Task: estimate the derived from the RPA on the spins' coupling (on r2SCAN+U's orbitals) result for FeWCl5 in No. 40.
Answer: RPA energy of the ferromagnetic state relative to the most stable antiparallel order 217 meV per magnetic atom